Computed values

discandium carbide in P3̄m1, Ca_Sc center, sublattice concentration 1/18
functional: r2SCAN
unit-cell parameter a: 3.341 Å
unit-cell edge length c: 5.723 Å
average nearest-neighbor distance at the 3-coordinate dopant site: 2.533 Å
ΔV_atom/V_atom: 2.176 %

Y6SnP2S3 in P-1
functional: r2SCAN
unit-cell parameter a: 4.023 Å
lattice constant b: 8.105 Å
unit-cell edge length c: 9.032 Å